{"formula": "surface reaction CH₃N(CH₃)NH_ads → N(CH₃)₂_ads + NH_ads at the Hf/N-terminated (100) surface of HfN", "xc": "harmonic transition-state theory on optB88-vdW//rev-vdW-DF2", "remark": "the same calculation in rev-vdW-DF2 missed its lab check on barriers", "log10(kf/s⁻¹) at 200 °C": 6.9, "log10(kf/s⁻¹) at 300 °C": 8.1, "log10(kf/s⁻¹) at 400 °C": 9.0, "common logarithm of the rate constant of the back reaction in s⁻¹ per site, at 300 °C and unit coverages": -5.4}